- monoclinic Al$_2$CoSi (P2$_1$/m): r2SCAN formation energy per atom -0.33 eV per atom
- rhombohedral LaSbTe$_3$ (R3m): r2SCAN+rVV10 formation energy per atom -0.90 eV per atom
- tetragonal GaZn$_2$CuS$_4$ (I-4), no spin: r2SCAN+rVV10 formation energy per atom -0.84 eV per atom
- GeBO3 (C2): r2SCAN formation energy per atom -1.99 eV per atom